Simulation summary

| crystal | symmetry | case | functional | result |
|---|---|---|---|---|
| AgCuSn | Pmc2₁ | - | r2SCAN | E_form 0.19 eV/atom |
| Fe₂GdSi₂ | I4/mmm | - | PBEsol | V/N 14.6 Å³ per atom |
| Hg₄S₅Zn | R3m | - | PET-MAD-S 1.6 (machine-learned potential) | lowest optical phonon frequency at Γ (imaginary shown as negative) 19.38 cm⁻¹; Tr(κ_L)/3 at 300 K 0.660 W/(m·K); basal-plane (⊥ c) lattice thermal conductivity at T = 300 K 0.707 W/(m·K); c-axis lattice thermal conductivity at 300 K 0.566 W/(m·K); isotopically pure lattice thermal conductivity κ_pure at 300 K, averaged over x, y and z 0.662 W/(m·K) |
| AsGa₂In₃N₄ | R3m | +2.25% uniaxial strain along [0001], other dimensions held | PET-OMAD-S (machine-learned potential) | lowest optical phonon frequency at Γ (imaginary shown as negative) 44.54 cm⁻¹ |
| Ag2LiSb | P63/mmc | - | mBEEF | E_form -0.25 eV/atom |
| TiRu2Si | Fm-3m | - | PBEsol | V/N 13.1 Å³ per atom |
| titanium orthosilicate | P6₃mc | - | MACE-MPA-0 (machine-learned potential) | lowest optical phonon frequency at Γ (imaginary shown as negative) -65.35 cm⁻¹ |
| Ge₂LaMnPd | I4̄m2 | at 5 GPa | PBEsol | unit-cell parameter a 4.177 Å; c lattice constant 10.27 Å; volumetric mass density 8.261 g/cc; average nearest-neighbor distance ⟨d_NN⟩ 2.619 Å; shortest La–neighbor distance in the first coordination shell 3.204 Å; largest La–ligand distance in the first coordination shell 3.309 Å |